Relaxed structures from a DFT study of CH2 adsorbed on Al-terminated Al3Ti(110) precovered with 8.6 CH3 per nm²

They can include metastable forms and reference structures, such as a clean host or a free molecule. Learned potentials proposed many of the starting structures, and made any amorphous part.

A slab (Al66C13H38Ti18), relaxed in rev-vdW-DF2 with the first 48 atoms held:
135
Lattice="10.842 0 0 -2.7105 12.9145 0 0 0 25" pbc="T T F"
Al 1.355 2.152 6
Al 4.066 2.152 6
Al 6.776 2.152 6
Al 9.487 2.152 6
Al -1.355 6.457 6
Al 1.355 6.457 6
Al 4.066 6.457 6
Al 6.776 6.457 6
Al -1.355 10.762 6
Al 1.355 10.762 6
Al 4.066 10.762 6
Al 6.776 10.762 6
Al 0 0 7.355
Ti 2.711 0 7.355
Al 5.421 0 7.355
Ti 8.132 0 7.355
Ti 0 4.305 7.355
Al 2.71 4.305 7.355
Ti 5.421 4.305 7.355
Al 8.132 4.305 7.355
Al 0 8.61 7.355
Ti 2.711 8.61 7.355
Al 5.421 8.61 7.355
Ti 8.131 8.61 7.355
Al 1.355 2.152 8.71
Al 4.066 2.152 8.71
Al 6.776 2.152 8.71
Al 9.487 2.152 8.71
Al -1.355 6.457 8.71
Al 1.355 6.457 8.71
Al 4.066 6.457 8.71
Al 6.776 6.457 8.71
Al -1.355 10.762 8.71
Al 1.355 10.762 8.71
Al 4.066 10.762 8.71
Al 6.776 10.762 8.71
Ti 0 0 10.066
Al 2.711 0 10.066
Ti 5.421 0 10.066
Al 8.132 0 10.066
Al 0 4.305 10.066
Ti 2.71 4.305 10.066
Al 5.421 4.305 10.066
Ti 8.132 4.305 10.066
Ti 0 8.61 10.066
Al 2.711 8.61 10.066
Ti 5.421 8.61 10.066
Al 8.131 8.61 10.066
Al 9.457 6.496 11.344
Al 6.774 10.784 11.345
Al 1.362 2.119 11.394
Al 6.794 2.14 11.435
Al 4.084 2.173 11.369
Al 9.501 2.18 11.406
Al 1.305 6.49 11.43
Al 4.062 6.456 11.413
Al -1.368 10.771 11.423
Al 1.393 10.773 11.419
Al 6.791 6.412 11.479
Al 4.112 10.726 11.569
Ti 2.759 0.021 12.692
Ti 8.232 0 12.713
Ti 2.694 8.556 12.72
Al 5.48 0 12.813
Ti 5.364 4.216 12.843
Ti -0.001 4.323 12.759
Al 2.71 4.417 12.785
Ti 8.122 8.59 12.822
Al -0.007 8.769 12.817
Al 0.07 0.096 12.881
Al 8.093 4.21 12.919
Al 5.437 8.465 12.926
Al 9.469 6.451 13.912
Al 6.732 10.677 13.9
Al 4.065 1.988 13.967
Al 9.523 2.145 14.148
Al 6.844 1.918 14.236
Al 4.028 6.48 14.23
Al 1.477 10.733 14.162
Al -1.361 10.957 14.208
C 1.374 4.06 14.316
Al 6.736 6.195 14.262
Al 1.334 6.839 14.377
Al 1.458 1.868 14.467
H 0.346 4.441 14.644
H 8.223 0.016 14.758
H 8.289 8.717 14.985
Al 3.641 9.188 15.03
H 5.19 4.213 15.073
C 5.688 11.861 15.094
C 9.071 7.944 15.238
C 4.468 3.393 15.334
H 1.922 4.207 15.255
H -0.869 8.494 15.532
H 4.714 11.527 15.457
H 3.554 3.888 15.666
H 6.345 12.024 15.967
C 9.594 2.67 16.103
H 8.66 7.465 16.134
C 1.628 11.315 16.095
C 6.687 1.557 16.225
H 4.917 2.912 16.207
C 7.144 5.75 16.198
C -1.732 10.989 16.2
H 8.712 3.288 16.317
H 8.169 5.359 16.3
C 0.859 6.529 16.318
C 4.102 6.512 16.276
H 2.593 11.805 16.291
H 0.841 12.059 16.284
H -0.357 3.254 16.365
H 5.743 1.038 16.452
C 1.708 1.633 16.452
H 6.461 4.958 16.538
H -0.154 6.125 16.468
H 8.196 10.442 16.481
H -1.845 12.033 16.523
H 7.505 0.907 16.559
H 2.596 1.01 16.643
H 5.009 7.004 16.643
H 4.118 5.487 16.672
H 3.247 7.015 16.738
H 9.558 1.792 16.765
H 6.733 2.471 16.835
H 1.558 5.835 16.807
H 1.506 10.499 16.826
H -0.902 10.551 16.773
H 1.874 2.605 16.944
H 7.036 6.595 16.895
H 0.908 7.486 16.866
C 4.277 9.54 16.881
H 0.853 1.159 16.952
H 5.332 9.235 16.988
H 4.198 10.592 17.18
H 3.69 8.948 17.599

A slab (Al66C13H38Ti18), relaxed in rev-vdW-DF2 with the first 48 atoms held:
135
Lattice="10.842 0 0 -2.7105 12.9145 0 0 0 25" pbc="T T F"
Al 1.355 2.152 6
Al 4.066 2.152 6
Al 6.776 2.152 6
Al 9.487 2.152 6
Al -1.355 6.457 6
Al 1.355 6.457 6
Al 4.066 6.457 6
Al 6.776 6.457 6
Al -1.355 10.762 6
Al 1.355 10.762 6
Al 4.066 10.762 6
Al 6.776 10.762 6
Al 0 0 7.355
Ti 2.711 0 7.355
Al 5.421 0 7.355
Ti 8.132 0 7.355
Ti 0 4.305 7.355
Al 2.71 4.305 7.355
Ti 5.421 4.305 7.355
Al 8.132 4.305 7.355
Al 0 8.61 7.355
Ti 2.711 8.61 7.355
Al 5.421 8.61 7.355
Ti 8.131 8.61 7.355
Al 1.355 2.152 8.71
Al 4.066 2.152 8.71
Al 6.776 2.152 8.71
Al 9.487 2.152 8.71
Al -1.355 6.457 8.71
Al 1.355 6.457 8.71
Al 4.066 6.457 8.71
Al 6.776 6.457 8.71
Al -1.355 10.762 8.71
Al 1.355 10.762 8.71
Al 4.066 10.762 8.71
Al 6.776 10.762 8.71
Ti 0 0 10.066
Al 2.711 0 10.066
Ti 5.421 0 10.066
Al 8.132 0 10.066
Al 0 4.305 10.066
Ti 2.71 4.305 10.066
Al 5.421 4.305 10.066
Ti 8.132 4.305 10.066
Ti 0 8.61 10.066
Al 2.711 8.61 10.066
Ti 5.421 8.61 10.066
Al 8.131 8.61 10.066
Al 6.755 10.821 11.341
Al 1.373 2.133 11.386
Al 6.752 2.118 11.449
Al 9.474 2.142 11.443
Al 1.341 6.444 11.405
Al -1.362 6.509 11.405
Al 4.095 6.454 11.416
Al -1.378 10.784 11.384
Al 1.328 10.752 11.412
Al 4.054 10.776 11.425
Al 4.064 2.101 11.548
Al 6.796 6.488 11.59
Ti 5.397 4.291 12.715
Al 5.383 8.774 12.739
Ti 8.085 8.765 12.652
Ti -0.055 12.839 12.682
Al 0.007 0.048 12.811
Ti -0.018 4.345 12.835
Al 2.683 4.273 12.774
Ti 5.412 12.884 12.809
Al 8.12 4.24 12.884
Al -0.086 8.747 12.876
Al 2.694 12.774 12.883
Ti 2.669 8.439 12.97
Al 1.384 2.142 13.999
Al 9.112 6.555 13.987
Al 6.744 10.704 13.963
Al 1.119 6.442 14.059
Al 4.518 6.509 14.114
Al 6.52 2.14 14.178
Al 9.451 2.227 14.215
Al 3.965 10.635 14.226
Al -1.444 10.809 14.256
Al 1.256 10.895 14.257
C 2.756 7.356 14.806
Al 4.249 3.702 14.923
H 8.344 0.123 14.961
Al 6.632 5.21 14.971
H 2.767 8.482 14.966
H -0.057 4.233 15.132
C 6.344 12.21 15.238
C 0.548 5.113 15.452
H 7.285 12.693 15.511
H 5.303 8.124 15.572
C 2.107 1.483 15.746
H 3.165 1.184 15.761
H 2.72 6.974 15.84
C 5.665 7.108 15.786
C 9.143 7.444 15.802
H 8.458 8.304 15.804
H 1.453 4.696 15.911
H 1.522 0.586 15.994
H 5.143 0.823 15.953
C 6.094 1.375 16.01
H 6.732 7.276 15.989
H -0.693 7.859 15.978
C 9.595 2.189 16.24
H -0.052 5.617 16.223
C 4.246 10.258 16.208
H 5.907 11.79 16.151
H 6.861 0.64 16.296
C -1.858 10.755 16.253
C 1.277 11.099 16.267
H 5.246 9.86 16.438
H 1.945 2.22 16.545
H 7.977 10.363 16.468
H 10.387 1.507 16.58
H 9.835 3.183 16.639
H 8.881 6.789 16.644
H 3.507 9.536 16.583
H 2.187 11.603 16.605
H 0.425 11.718 16.571
H 8.655 1.86 16.705
H 8.467 4.701 16.741
H 5.191 6.776 16.724
H -1.788 11.746 16.727
H 6.011 2.1 16.83
C 7.37 4.72 16.756
H -1.141 10.095 16.759
H 1.204 10.132 16.79
H 4.121 11.176 16.8
C 3.917 3.931 16.872
H 7.045 3.727 17.09
H 2.957 4.415 17.108
H 4.713 4.552 17.308
H 3.934 2.965 17.397
H 7.058 5.451 17.517

A slab (Al66C13H38Ti18), relaxed in rev-vdW-DF2 with the first 48 atoms held:
135
Lattice="10.842 0 0 -2.7105 12.9145 0 0 0 25" pbc="T T F"
Al 1.355 2.152 6
Al 4.066 2.152 6
Al 6.776 2.152 6
Al 9.487 2.152 6
Al -1.355 6.457 6
Al 1.355 6.457 6
Al 4.066 6.457 6
Al 6.776 6.457 6
Al -1.355 10.762 6
Al 1.355 10.762 6
Al 4.066 10.762 6
Al 6.776 10.762 6
Al 0 0 7.355
Ti 2.711 0 7.355
Al 5.421 0 7.355
Ti 8.132 0 7.355
Ti 0 4.305 7.355
Al 2.71 4.305 7.355
Ti 5.421 4.305 7.355
Al 8.132 4.305 7.355
Al 0 8.61 7.355
Ti 2.711 8.61 7.355
Al 5.421 8.61 7.355
Ti 8.131 8.61 7.355
Al 1.355 2.152 8.71
Al 4.066 2.152 8.71
Al 6.776 2.152 8.71
Al 9.487 2.152 8.71
Al -1.355 6.457 8.71
Al 1.355 6.457 8.71
Al 4.066 6.457 8.71
Al 6.776 6.457 8.71
Al -1.355 10.762 8.71
Al 1.355 10.762 8.71
Al 4.066 10.762 8.71
Al 6.776 10.762 8.71
Ti 0 0 10.066
Al 2.711 0 10.066
Ti 5.421 0 10.066
Al 8.132 0 10.066
Al 0 4.305 10.066
Ti 2.71 4.305 10.066
Al 5.421 4.305 10.066
Ti 8.132 4.305 10.066
Ti 0 8.61 10.066
Al 2.711 8.61 10.066
Ti 5.421 8.61 10.066
Al 8.131 8.61 10.066
Al 6.794 10.737 11.347
Al 6.764 2.121 11.407
Al 1.395 2.171 11.43
Al 9.478 2.158 11.427
Al 1.356 6.483 11.389
Al 4.089 6.497 11.396
Al 6.778 6.453 11.447
Al 1.324 10.743 11.448
Al 4.057 10.759 11.433
Al 4.084 2.152 11.546
Al 9.46 6.452 11.456
Al -1.388 10.763 11.569
Ti 0.075 4.35 12.678
Ti 8.086 8.588 12.742
Al 10.776 0.181 12.846
Al 8.205 4.213 12.824
Al 2.785 4.339 12.79
Ti 5.491 4.301 12.76
Al -0.057 8.583 12.775
Al 5.412 8.68 12.775
Al 2.69 12.77 12.838
Ti -0.03 12.903 12.757
Ti 8.101 0.015 12.884
Ti 2.68 8.503 12.868
Al 6.881 10.809 13.906
Al 6.809 2.148 14.034
Al 1.213 6.217 14.089
Al 4.299 6.45 14.068
Al 1.626 2.281 14.18
Al 6.87 6.432 14.204
Al 1.074 10.645 14.207
Al 4.064 10.615 14.208
Al 9.685 2.431 14.259
Al 9.473 6.501 14.329
H 5.168 4.278 14.811
H 8.203 8.604 14.804
C 2.671 7.271 14.864
H 2.602 8.408 14.884
Al -1.392 12.291 14.905
Al 3.798 0.557 14.989
C 5.452 3.212 15.059
C 7.998 9.677 15.134
H 5.423 12.778 15.064
H 4.485 2.736 15.246
C 7.4 0.675 15.313
H -1.864 10.017 15.497
H 6.499 0.175 15.679
H 8.863 4.854 15.8
C 7.995 5.527 15.79
C 5.578 7.119 15.812
H 4.904 7.981 15.829
H 7.145 4.842 15.922
H 2.719 7.045 15.944
C 1.973 3.039 16.045
H 5.952 3.309 16.04
H 0.45 7.718 16.024
H 7.356 9.536 16.022
H 1.338 3.937 16.107
C -0.46 7.112 16.066
H 7.868 1.188 16.16
H 3.008 3.379 16.193
H 6.531 7.526 16.19
C 0.944 10.264 16.196
C 4.237 10.516 16.228
C 9.619 2.604 16.276
H -1.225 7.751 16.544
H 1.639 9.466 16.493
H -0.068 9.915 16.452
H -0.535 3.403 16.587
H 5.249 6.372 16.556
H 3.951 9.524 16.607
H 5.268 10.718 16.562
H 8.627 2.862 16.674
H 8.048 6.175 16.676
H -0.276 6.255 16.735
H 3.586 11.242 16.734
H 9.952 1.677 16.767
H 1.157 11.131 16.833
C -2.007 12.331 16.793
C 4.224 0.692 16.929
H 1.712 2.375 16.881
H 7.744 12.191 16.858
H 5.053 0.038 17.239
H 4.478 1.717 17.232
H 0.947 0.374 17.275
H -1.531 11.531 17.382
H 3.337 0.389 17.508

A slab (Al66C13H38Ti18), relaxed in rev-vdW-DF2 with the first 48 atoms held:
135
Lattice="10.842 0 0 -2.7105 12.9145 0 0 0 25" pbc="T T F"
Al 1.355 2.152 6
Al 4.066 2.152 6
Al 6.776 2.152 6
Al 9.487 2.152 6
Al -1.355 6.457 6
Al 1.355 6.457 6
Al 4.066 6.457 6
Al 6.776 6.457 6
Al -1.355 10.762 6
Al 1.355 10.762 6
Al 4.066 10.762 6
Al 6.776 10.762 6
Al 0 0 7.355
Ti 2.711 0 7.355
Al 5.421 0 7.355
Ti 8.132 0 7.355
Ti 0 4.305 7.355
Al 2.71 4.305 7.355
Ti 5.421 4.305 7.355
Al 8.132 4.305 7.355
Al 0 8.61 7.355
Ti 2.711 8.61 7.355
Al 5.421 8.61 7.355
Ti 8.131 8.61 7.355
Al 1.355 2.152 8.71
Al 4.066 2.152 8.71
Al 6.776 2.152 8.71
Al 9.487 2.152 8.71
Al -1.355 6.457 8.71
Al 1.355 6.457 8.71
Al 4.066 6.457 8.71
Al 6.776 6.457 8.71
Al -1.355 10.762 8.71
Al 1.355 10.762 8.71
Al 4.066 10.762 8.71
Al 6.776 10.762 8.71
Ti 0 0 10.066
Al 2.711 0 10.066
Ti 5.421 0 10.066
Al 8.132 0 10.066
Al 0 4.305 10.066
Ti 2.71 4.305 10.066
Al 5.421 4.305 10.066
Ti 8.132 4.305 10.066
Ti 0 8.61 10.066
Al 2.711 8.61 10.066
Ti 5.421 8.61 10.066
Al 8.131 8.61 10.066
Al 1.354 2.083 11.408
Al 9.507 2.148 11.412
Al 4.064 2.154 11.425
Al 6.793 2.161 11.424
Al -1.323 6.427 11.414
Al 4.051 6.481 11.436
Al 6.786 6.457 11.424
Al -1.329 10.744 11.435
Al 1.357 10.796 11.36
Al 4.061 10.78 11.434
Al 6.796 10.786 11.408
Al 1.35 6.487 11.474
Ti 8.144 -0.001 12.716
Ti 0.089 4.202 12.716
Ti 8.137 8.58 12.706
Ti 2.71 8.654 12.697
Al 5.461 0.047 12.827
Ti 5.453 4.337 12.756
Al 2.807 4.356 12.778
Al -0.005 8.578 12.837
Ti 0.028 12.902 12.82
Al 0.014 0.009 12.934
Al 8.153 4.326 12.939
Al 5.434 8.627 12.939
Al 1.376 10.727 13.939
Al 9.434 2.125 14.144
Al -1.294 6.512 14.117
Al 6.762 10.786 14.146
Al 6.765 1.984 14.238
Al 4.082 2.274 14.159
Al 3.958 6.503 14.184
Al 6.792 6.497 14.231
Al -1.419 10.577 14.173
C 1.407 4.086 14.277
Al 4.051 10.67 14.252
Al 1.343 1.944 14.427
H 0.505 4.751 14.506
H 3.031 0.002 15.109
H 2.012 4.235 15.181
Al 2.159 8.326 15.176
C 1.01 12.079 15.386
H 1.952 12.545 15.695
C 9.408 2.978 15.984
H 8.548 3.662 16.048
C -0.661 6.367 16.008
C 6.939 11.464 16.04
C 3.975 2.668 16.146
H 0.393 6.071 16.109
C -1.255 9.982 16.086
C 6.793 1.519 16.203
H -0.523 3.561 16.151
C 3.732 6.072 16.153
C 6.847 6.818 16.225
H -0.346 9.385 16.22
H 7.935 11.881 16.214
H 6.21 12.271 16.189
H 8.725 9.331 16.302
C 3.946 10.79 16.265
H 0.534 11.598 16.25
H 7.686 0.919 16.42
C 1.133 1.432 16.363
H 4.868 3.236 16.436
H 3.096 3.252 16.441
H 4.385 5.213 16.354
H 0.186 0.912 16.542
H 5.913 0.922 16.471
H 9.577 5.613 16.531
H 2.713 5.791 16.463
H -0.797 7.326 16.524
H 6.09 7.576 16.478
H 7.821 7.204 16.551
H 2.925 10.688 16.648
H 4.333 11.747 16.632
H 1.946 0.764 16.68
H 3.961 1.739 16.729
H 4.558 9.991 16.713
H 9.321 2.234 16.785
H 6.628 5.905 16.8
H 4.064 6.884 16.812
H 6.756 10.677 16.785
H -1.251 10.792 16.829
H 6.815 2.404 16.854
H 1.155 2.317 17.016
C 1.855 8.437 17.132
H 1.293 9.334 17.43
H 1.325 7.56 17.527
H 2.836 8.489 17.627

A slab (Al66C12H36Ti18), relaxed in rev-vdW-DF2 with the first 48 atoms held:
132
Lattice="10.842 0 0 -2.7105 12.9145 0 0 0 25" pbc="T T F"
Al 1.355 2.152 6
Al 4.066 2.152 6
Al 6.776 2.152 6
Al 9.487 2.152 6
Al -1.355 6.457 6
Al 1.355 6.457 6
Al 4.066 6.457 6
Al 6.776 6.457 6
Al -1.355 10.762 6
Al 1.355 10.762 6
Al 4.066 10.762 6
Al 6.776 10.762 6
Al 0 0 7.355
Ti 2.711 0 7.355
Al 5.421 0 7.355
Ti 8.132 0 7.355
Ti 0 4.305 7.355
Al 2.71 4.305 7.355
Ti 5.421 4.305 7.355
Al 8.132 4.305 7.355
Al 0 8.61 7.355
Ti 2.711 8.61 7.355
Al 5.421 8.61 7.355
Ti 8.131 8.61 7.355
Al 1.355 2.152 8.71
Al 4.066 2.152 8.71
Al 6.776 2.152 8.71
Al 9.487 2.152 8.71
Al -1.355 6.457 8.71
Al 1.355 6.457 8.71
Al 4.066 6.457 8.71
Al 6.776 6.457 8.71
Al -1.355 10.762 8.71
Al 1.355 10.762 8.71
Al 4.066 10.762 8.71
Al 6.776 10.762 8.71
Ti 0 0 10.066
Al 2.711 0 10.066
Ti 5.421 0 10.066
Al 8.132 0 10.066
Al 0 4.305 10.066
Ti 2.71 4.305 10.066
Al 5.421 4.305 10.066
Ti 8.132 4.305 10.066
Ti 0 8.61 10.066
Al 2.711 8.61 10.066
Ti 5.421 8.61 10.066
Al 8.131 8.61 10.066
Al 1.38 2.128 11.346
Al 6.783 10.808 11.348
Al 6.749 2.105 11.45
Al 9.481 2.14 11.431
Al 1.329 6.478 11.421
Al 4.095 6.471 11.42
Al 9.451 6.49 11.36
Al 1.33 10.745 11.423
Al -1.371 10.771 11.419
Al 6.785 6.464 11.539
Al 4.097 10.745 11.461
Al 4.059 2.125 11.567
Ti 0.001 4.331 12.738
Ti 5.414 4.291 12.73
Ti 2.693 8.584 12.701
Ti 8.141 8.627 12.746
Al 0.011 0.069 12.8
Al 8.152 4.21 12.819
Al 5.399 8.626 12.812
Ti -0.053 12.885 12.761
Ti 5.44 12.892 12.818
Al 2.675 4.479 12.865
Al 0.01 8.645 12.913
Al 2.726 12.713 12.888
Al 1.458 2.248 13.918
Al 9.415 6.385 13.947
Al 6.743 10.711 13.924
Al 6.548 2.066 14.184
Al 9.546 2.267 14.208
Al 4.207 6.526 14.2
Al -1.404 10.727 14.187
Al 1.341 10.715 14.245
Al 1.313 6.528 14.264
Al 3.999 10.418 14.309
H 7.954 8.578 14.804
H -0.046 12.832 14.79
Al 4.172 3.61 14.904
Al 6.635 4.954 14.906
H 8.412 0.109 15.019
C 2.557 1.012 15.076
C 8.305 7.555 15.145
C 6.456 12.224 15.247
H 3.553 1.291 15.438
H 7.395 12.728 15.496
H 7.404 7.138 15.613
H 1.911 0.924 15.97
H 9.003 7.806 15.963
H 5.41 0.734 16.111
C 6.25 1.446 16.096
C 9.761 2.433 16.207
C 4.467 6.949 16.155
C -1.778 10.654 16.186
C 1.354 11.029 16.243
H 6.068 11.756 16.16
C 1.013 6.584 16.264
H 5.398 7.514 16.318
C 4.357 10.246 16.28
H 7.134 0.891 16.45
H 10.04 3.476 16.427
H 8.052 10.29 16.419
H 3.641 7.597 16.473
H 5.334 9.784 16.488
H 2.258 11.571 16.544
H -0.267 1.792 16.582
H 0.201 5.91 16.579
H 0.739 7.612 16.559
H 0.492 11.617 16.574
H 3.585 9.593 16.706
H -1.066 9.966 16.664
H -1.665 11.639 16.667
H 6.037 2.231 16.834
H 8.855 2.187 16.781
C 3.595 3.588 16.803
C 7.264 4.946 16.786
H 8.352 5.099 16.841
H 4.478 6.076 16.82
H 1.914 6.306 16.827
H 1.342 10.07 16.785
H 4.304 11.207 16.812
H 2.638 4.121 16.921
H 3.465 2.569 17.194
H 7.043 3.986 17.275
H 4.34 4.088 17.441
H 6.783 5.742 17.374
